First-principles data

Crystal, Symmetry, System, measured, Functional, Computed direct band gap [eV]
CsHI2, #140, -0.5% strain applied along the [100] axis, -, r2SCAN meta-GGA, 4.290
alpha-SnWO4, -, -, "SnWO4 (β, P213): band gap 2.7 eV (approximate)", HSEsol, 2.175